Relaxed structures from a DFT study of F on C's site at the C core of the Lomer edge dislocation in SiC (F-43m)

They can include metastable forms and reference structures, such as a clean host or a free molecule. Learned potentials proposed many of the starting structures, and made any amorphous part.

The defect in the dipole's cell (C279FSi280, charge +3), relaxed in r2SCAN:
560
Lattice="15.3561 -15.482 -1.5404 15.3562 15.482 1.5401 0 0 12.3218" pbc="T T T"
Si 15.329 -13.823 0.007
C 13.919 -12.653 0.006
C 16.966 -12.726 0.001
Si 15.757 -9.396 0.003
Si 18.829 -9.445 0
Si 12.758 -9.274 0.04
Si 9.716 -9.167 0.036
C 20.428 -8.357 0
C 14.287 -8.255 0
C 17.311 -8.307 -0.001
C 8.18 -8.191 -0.003
C 11.271 -8.201 0.002
Si 6.646 -5.155 -0.001
Si 9.724 -5.149 0.001
Si 12.736 -5.058 0.001
Si 15.733 -4.981 0
Si 18.817 -4.951 0
Si 21.958 -4.892 0
Si 25.118 -4.894 0
C 8.185 -4.174 0
C 5.176 -4.057 -0.001
C 11.196 -4.055 0
C 14.166 -3.902 0
C 17.216 -3.858 -0.001
C 20.337 -3.794 0
C 26.748 -3.799 0.001
C 23.539 -3.701 0.001
Si 7.036 -1.035 0
Si 9.337 -1.034 0
Si 4.178 -0.676 0
Si 12.199 -0.673 0
Si 1.132 -0.586 0
Si 15.251 -0.579 0
Si 18.352 -0.516 0
Si 28.751 -0.54 0.007
Si 21.536 -0.379 0
Si 25.531 -0.424 0.01
C 15.068 -14.906 1.541
Si 14.09 -11.56 1.549
Si 17.131 -11.632 1.542
C 18.757 -10.563 1.54
C 15.665 -10.488 1.541
C 12.682 -10.372 1.545
Si 8.181 -7.169 1.545
Si 11.273 -7.165 1.548
Si 14.294 -7.178 1.546
Si 17.328 -7.191 1.54
Si 20.433 -7.209 1.54
Si 23.541 -7.217 1.54
C 6.638 -6.175 1.539
C 9.732 -6.173 1.54
C 12.78 -6.113 1.54
C 15.791 -6.078 1.54
C 18.866 -6.077 1.54
C 21.985 -6.041 1.54
Si 8.185 -3.168 1.54
Si 5.249 -3.013 1.54
Si 11.124 -3.008 1.54
Si 14.041 -2.814 1.54
Si 17.095 -2.755 1.54
Si 20.248 -2.673 1.54
Si 26.835 -2.689 1.544
Si 23.527 -2.556 1.542
C 6.769 -2.045 1.54
C 9.602 -2.046 1.54
C 3.927 -1.756 1.54
C 12.447 -1.756 1.54
C 15.467 -1.668 1.54
C 18.561 -1.61 1.54
C 28.526 -1.612 1.542
C 21.771 -1.483 1.54
C 25.322 -1.496 1.547
Si 6.237 1.436 1.54
Si 10.143 1.435 1.54
Si 3.054 1.597 1.542
Si 13.329 1.598 1.54
Si 16.417 1.662 1.541
Si 19.434 1.756 1.542
Si 22.245 2.082 1.55
C 8.182 2.406 1.54
C 4.775 2.654 1.54
C 11.598 2.654 1.54
C 14.767 2.756 1.54
C 17.82 2.828 1.54
C 20.704 3.048 1.541
C 23.553 3.313 1.544
Si 6.621 5.94 1.54
Si 9.752 5.938 1.54
Si 12.904 6.034 1.54
Si 15.983 6.082 1.54
Si 18.989 6.164 1.541
Si 21.995 6.273 1.541
C 8.185 7.105 1.54
C 11.298 7.124 1.54
C 14.419 7.174 1.54
C 17.455 7.217 1.54
C 20.463 7.272 1.538
Si 18.995 10.411 1.54
Si 12.913 10.521 1.541
Si 16.001 10.489 1.54
C 14.515 11.62 1.54
C 17.565 11.576 1.54
Si 27.681 1.753 1.556
Si 24.822 2.069 1.561
C 26.39 3.03 1.56
Si 15.327 -13.821 3.08
C 13.919 -12.652 3.08
C 16.969 -12.725 3.08
Si 15.757 -9.39 3.08
Si 18.831 -9.444 3.08
Si 12.746 -9.299 3.08
Si 9.724 -9.19 3.08
C 20.43 -8.357 3.081
C 14.281 -8.259 3.08
C 17.314 -8.304 3.08
C 8.185 -8.193 3.08
C 11.271 -8.204 3.08
Si 6.645 -5.155 3.08
Si 9.723 -5.149 3.08
Si 12.737 -5.058 3.08
Si 15.734 -4.98 3.08
Si 18.818 -4.95 3.08
Si 21.96 -4.889 3.081
Si 25.119 -4.892 3.081
C 8.185 -4.174 3.08
C 5.176 -4.057 3.08
C 11.196 -4.055 3.08
C 14.166 -3.902 3.08
C 17.217 -3.858 3.08
C 20.338 -3.793 3.08
C 26.749 -3.798 3.082
C 23.541 -3.699 3.081
Si 7.037 -1.036 3.08
Si 9.337 -1.035 3.08
Si 4.18 -0.676 3.081
Si 12.198 -0.673 3.08
Si 1.133 -0.585 3.082
Si 15.25 -0.58 3.081
Si 18.352 -0.516 3.081
Si 28.744 -0.523 3.084
Si 21.542 -0.372 3.082
Si 25.539 -0.385 3.084
C 5.895 0.378 3.08
C 10.48 0.377 3.08
C 2.797 0.515 3.081
C 13.579 0.515 3.08
C 16.668 0.576 3.08
C 19.765 0.672 3.08
C 27.333 0.673 3.077
C 22.726 1.063 3.08
C 24.364 1.054 3.083
Si 8.187 3.573 3.081
Si 4.91 3.759 3.081
Si 11.469 3.758 3.081
Si 14.608 3.848 3.081
Si 17.655 3.917 3.081
Si 20.602 4.1 3.083
Si 26.484 4.115 3.126
Si 23.536 4.285 3.087
C 6.593 4.78 3.08
C 9.778 4.778 3.08
C 12.973 4.918 3.081
C 16.069 4.991 3.081
C 19.055 5.108 3.081
C 22.016 5.266 3.08
C 25.074 5.267 3.084
Si 11.296 8.269 3.081
Si 14.407 8.283 3.081
Si 17.442 8.285 3.081
Si 20.455 8.297 3.08
C 9.741 9.441 3.081
C 12.864 9.402 3.081
C 15.943 9.399 3.081
C 18.953 9.363 3.08
Si 14.642 12.716 3.081
Si 17.692 12.66 3.08
C 16.264 13.814 3.08
C 15.068 -14.906 4.62
Si 14.09 -11.56 4.612
Si 17.131 -11.632 4.619
C 18.757 -10.563 4.621
C 15.665 -10.488 4.62
C 12.682 -10.372 4.616
Si 8.181 -7.169 4.616
Si 11.273 -7.165 4.613
Si 14.294 -7.178 4.615
Si 17.328 -7.19 4.621
Si 20.433 -7.209 4.621
Si 23.542 -7.216 4.621
C 6.638 -6.174 4.622
C 9.732 -6.173 4.621
C 12.78 -6.113 4.62
C 15.791 -6.077 4.621
C 18.866 -6.076 4.621
C 21.986 -6.041 4.621
Si 8.185 -3.168 4.621
Si 5.25 -3.013 4.621
Si 11.124 -3.008 4.621
Si 14.041 -2.814 4.621
Si 17.095 -2.755 4.621
Si 20.25 -2.671 4.621
Si 26.835 -2.68 4.621
Si 23.532 -2.549 4.621
C 6.77 -2.046 4.621
C 9.602 -2.046 4.621
C 3.928 -1.757 4.621
C 12.447 -1.756 4.621
C 15.467 -1.668 4.621
C 18.561 -1.611 4.621
C 28.53 -1.612 4.621
C 21.771 -1.483 4.621
C 25.322 -1.487 4.621
Si 6.239 1.436 4.621
Si 10.143 1.435 4.621
Si 3.055 1.597 4.621
Si 13.329 1.598 4.621
Si 16.416 1.662 4.621
Si 27.667 1.749 4.621
Si 19.434 1.756 4.621
Si 22.248 2.081 4.621
Si 24.827 2.07 4.621
C 8.184 2.406 4.621
C 4.777 2.654 4.621
C 11.597 2.654 4.621
C 14.766 2.756 4.621
C 17.819 2.828 4.621
C 20.703 3.047 4.621
C 26.388 3.03 4.621
C 23.55 3.314 4.621
Si 6.622 5.94 4.621
Si 9.752 5.939 4.621
Si 12.904 6.035 4.621
Si 15.983 6.082 4.621
Si 18.989 6.164 4.621
Si 21.996 6.278 4.621
C 8.186 7.106 4.621
C 11.299 7.124 4.621
C 14.418 7.174 4.621
C 17.455 7.217 4.621
C 20.461 7.274 4.621
Si 18.995 10.411 4.62
Si 12.913 10.523 4.622
Si 16.001 10.49 4.621
C 14.515 11.622 4.62
C 17.565 11.576 4.62
Si 12.758 -9.274 6.121
Si 9.717 -9.167 6.125
Si 26.484 4.115 6.115
Si 15.329 -13.823 6.154
C 13.919 -12.653 6.155
C 16.966 -12.726 6.16
Si 15.757 -9.396 6.158
Si 18.829 -9.445 6.16
C 20.428 -8.357 6.161
C 14.287 -8.255 6.161
C 17.311 -8.307 6.162
C 8.18 -8.191 6.164
C 11.271 -8.201 6.159
Si 6.646 -5.155 6.162
Si 9.724 -5.149 6.16
Si 12.736 -5.058 6.16
Si 15.733 -4.981 6.161
Si 18.818 -4.95 6.161
Si 21.96 -4.889 6.16
Si 25.119 -4.892 6.16
C 8.185 -4.174 6.161
C 5.176 -4.057 6.162
C 11.196 -4.055 6.161
C 14.166 -3.902 6.161
C 17.216 -3.858 6.161
C 20.338 -3.793 6.161
C 26.749 -3.798 6.159
C 23.54 -3.699 6.16
Si 7.038 -1.036 6.161
Si 9.337 -1.035 6.161
Si 4.18 -0.676 6.161
Si 12.198 -0.673 6.161
Si 1.133 -0.585 6.16
Si 15.25 -0.579 6.161
Si 18.352 -0.516 6.161
Si 28.744 -0.523 6.157
Si 21.542 -0.372 6.16
Si 25.539 -0.385 6.157
C 5.895 0.378 6.161
C 10.48 0.377 6.161
C 2.797 0.516 6.161
C 13.579 0.515 6.161
C 16.668 0.576 6.161
C 19.765 0.672 6.161
C 27.333 0.673 6.164
C 22.726 1.063 6.161
C 24.364 1.054 6.158
Si 8.187 3.573 6.161
Si 4.91 3.759 6.16
Si 11.469 3.758 6.161
Si 14.608 3.848 6.161
Si 17.655 3.917 6.16
Si 20.602 4.1 6.158
Si 23.536 4.285 6.154
C 6.593 4.78 6.161
C 9.778 4.778 6.161
C 12.973 4.918 6.161
C 16.069 4.991 6.161
C 19.055 5.108 6.161
C 22.016 5.266 6.161
C 25.074 5.267 6.157
Si 11.296 8.27 6.161
Si 14.407 8.283 6.161
Si 17.442 8.286 6.161
Si 20.455 8.297 6.161
C 9.741 9.441 6.161
C 12.865 9.402 6.161
C 15.942 9.4 6.161
C 18.953 9.364 6.162
Si 14.641 12.718 6.161
Si 17.693 12.659 6.161
C 16.267 13.812 6.161
Si 11.146 -11.166 7.378
C 15.059 -14.904 7.701
Si 14.085 -11.574 7.682
Si 17.125 -11.634 7.698
C 18.75 -10.565 7.702
C 15.652 -10.497 7.703
C 12.694 -10.364 7.704
Si 8.183 -7.169 7.704
Si 11.273 -7.163 7.698
Si 14.292 -7.18 7.703
Si 17.326 -7.191 7.701
Si 20.432 -7.209 7.701
Si 23.541 -7.217 7.701
C 6.64 -6.175 7.703
C 9.733 -6.173 7.701
C 12.779 -6.113 7.701
C 15.789 -6.079 7.702
C 18.864 -6.077 7.701
C 21.985 -6.041 7.701
Si 8.186 -3.167 7.701
Si 5.249 -3.012 7.702
Si 11.124 -3.008 7.701
Si 14.041 -2.814 7.701
Si 17.095 -2.755 7.701
Si 20.248 -2.672 7.701
Si 26.835 -2.689 7.697
Si 23.527 -2.556 7.699
C 6.769 -2.045 7.702
C 9.602 -2.046 7.701
C 3.927 -1.756 7.702
C 12.447 -1.756 7.701
C 15.467 -1.668 7.701
C 18.561 -1.61 7.702
C 28.526 -1.612 7.699
C 21.771 -1.483 7.701
C 25.322 -1.496 7.694
Si 6.237 1.436 7.701
Si 10.143 1.435 7.701
Si 3.054 1.597 7.7
Si 13.329 1.598 7.701
Si 16.417 1.662 7.701
Si 19.434 1.756 7.699
Si 27.681 1.753 7.685
Si 22.245 2.082 7.692
Si 24.822 2.069 7.68
C 8.182 2.406 7.701
C 4.775 2.654 7.701
C 11.598 2.654 7.701
C 14.767 2.756 7.701
C 17.82 2.828 7.701
C 20.704 3.048 7.701
C 26.39 3.03 7.681
C 23.553 3.313 7.697
Si 6.621 5.94 7.701
Si 9.752 5.938 7.701
Si 12.904 6.034 7.701
Si 15.983 6.082 7.701
Si 18.989 6.164 7.7
Si 21.995 6.274 7.7
C 8.185 7.105 7.701
C 11.299 7.124 7.701
C 14.419 7.174 7.701
C 17.455 7.217 7.701
C 20.462 7.272 7.703
Si 18.995 10.411 7.702
Si 12.913 10.523 7.701
Si 16.001 10.49 7.702
C 14.515 11.622 7.702
C 17.565 11.577 7.702
Si 15.309 -13.827 9.241
C 13.84 -12.652 9.241
C 16.941 -12.726 9.241
Si 15.75 -9.396 9.241
Si 18.826 -9.446 9.241
Si 12.737 -9.283 9.241
Si 9.736 -9.176 9.241
C 20.426 -8.358 9.241
C 14.275 -8.264 9.241
C 17.307 -8.308 9.241
C 8.193 -8.199 9.241
C 11.271 -8.198 9.241
Si 6.646 -5.154 9.241
Si 9.724 -5.149 9.241
Si 12.736 -5.058 9.241
Si 15.733 -4.981 9.241
Si 18.817 -4.951 9.241
Si 21.958 -4.891 9.241
Si 25.118 -4.894 9.241
C 8.185 -4.174 9.241
C 5.176 -4.056 9.242
C 11.196 -4.055 9.241
C 14.166 -3.902 9.241
C 17.216 -3.858 9.241
C 20.337 -3.794 9.241
C 26.748 -3.799 9.24
C 23.539 -3.701 9.24
Si 7.036 -1.035 9.242
Si 9.337 -1.034 9.241
Si 4.178 -0.675 9.242
Si 12.199 -0.673 9.241
Si 1.131 -0.586 9.242
Si 15.251 -0.579 9.241
Si 18.352 -0.516 9.241
Si 28.751 -0.54 9.234
Si 21.536 -0.379 9.241
Si 25.531 -0.424 9.231
C 5.891 0.378 9.241
C 10.481 0.377 9.242
C 2.791 0.516 9.241
C 13.58 0.516 9.241
C 16.67 0.577 9.241
C 19.768 0.673 9.242
C 27.318 0.682 9.242
C 24.37 1.027 9.211
C 22.719 1.066 9.241
Si 8.185 3.573 9.242
Si 4.905 3.758 9.241
Si 11.469 3.758 9.241
Si 14.609 3.848 9.241
Si 17.657 3.917 9.24
Si 20.603 4.104 9.235
Si 23.537 4.272 9.227
C 6.59 4.779 9.242
C 9.777 4.778 9.242
C 12.973 4.918 9.241
C 16.071 4.99 9.241
C 19.057 5.108 9.241
C 22.026 5.26 9.244
C 25.067 5.271 9.25
Si 11.296 8.269 9.241
Si 14.407 8.283 9.241
Si 17.443 8.285 9.241
Si 20.456 8.298 9.242
C 9.741 9.441 9.241
C 12.864 9.402 9.241
C 15.943 9.399 9.241
C 18.954 9.363 9.242
Si 14.642 12.716 9.241
Si 17.692 12.66 9.242
C 16.264 13.814 9.242
C 15.059 -14.904 10.782
Si 14.085 -11.574 10.8
Si 17.125 -11.634 10.785
C 18.75 -10.565 10.781
C 15.652 -10.496 10.78
C 12.694 -10.364 10.779
Si 8.183 -7.169 10.779
Si 11.273 -7.163 10.785
Si 14.292 -7.18 10.78
Si 17.326 -7.191 10.781
Si 20.432 -7.21 10.781
Si 23.54 -7.217 10.781
C 6.64 -6.175 10.78
C 9.733 -6.173 10.782
C 12.779 -6.113 10.782
C 15.789 -6.079 10.781
C 18.864 -6.078 10.781
C 21.984 -6.042 10.781
Si 8.185 -3.167 10.782
Si 5.249 -3.012 10.782
Si 11.124 -3.008 10.782
Si 14.041 -2.814 10.782
Si 17.094 -2.756 10.781
Si 20.246 -2.674 10.781
Si 26.835 -2.692 10.782
Si 23.522 -2.561 10.781
C 6.769 -2.045 10.781
C 9.602 -2.046 10.782
C 3.926 -1.756 10.782
C 12.446 -1.756 10.782
C 15.467 -1.668 10.781
C 18.561 -1.611 10.781
C 28.528 -1.613 10.781
C 21.77 -1.484 10.781
C 25.317 -1.496 10.781
Si 6.231 1.436 10.782
Si 10.144 1.435 10.782
Si 3.04 1.595 10.782
Si 13.331 1.598 10.782
Si 27.765 1.596 10.781
Si 16.42 1.662 10.782
Si 19.438 1.756 10.782
Si 24.687 1.928 10.781
Si 22.235 2.088 10.781
C 8.18 2.407 10.782
C 4.765 2.654 10.782
C 11.598 2.654 10.782
C 14.769 2.756 10.782
C 17.826 2.829 10.782
F 26.313 2.801 10.782
C 20.711 3.057 10.781
C 23.61 3.311 10.781
Si 6.619 5.939 10.782
Si 9.752 5.938 10.782
Si 12.904 6.034 10.782
Si 15.984 6.082 10.782
Si 18.992 6.164 10.782
Si 22.001 6.275 10.781
C 8.184 7.105 10.782
C 11.298 7.124 10.782
C 14.419 7.174 10.782
C 17.457 7.216 10.782
C 20.466 7.271 10.782
Si 18.995 10.411 10.782
Si 12.913 10.521 10.781
Si 16.001 10.489 10.782
C 14.515 11.62 10.781
C 17.565 11.576 10.782
Si 11.146 -11.166 11.105
C 5.891 0.378 12.322
C 10.48 0.377 12.322
C 2.791 0.516 12.322
C 13.58 0.515 12.322
C 16.67 0.577 12.322
C 19.768 0.673 12.321
C 27.318 0.681 12.321
C 22.719 1.066 12.322
Si 8.185 3.573 12.322
Si 4.905 3.758 12.322
Si 11.469 3.758 12.322
Si 14.609 3.848 12.322
Si 17.657 3.917 12.323
Si 20.603 4.104 12.328
Si 23.537 4.272 12.336
C 6.59 4.779 12.322
C 9.777 4.778 12.322
C 12.973 4.918 12.322
C 16.071 4.99 12.322
C 19.057 5.108 12.322
C 22.026 5.26 12.319
C 25.067 5.27 12.313
Si 11.296 8.269 12.322
Si 14.407 8.283 12.322
Si 17.443 8.285 12.322
Si 20.456 8.297 12.321
C 9.741 9.44 12.322
C 12.864 9.402 12.322
C 15.943 9.398 12.322
C 18.954 9.363 12.321
Si 14.642 12.713 12.322
Si 17.692 12.659 12.322
C 16.264 13.813 12.322
C 24.37 1.027 12.352
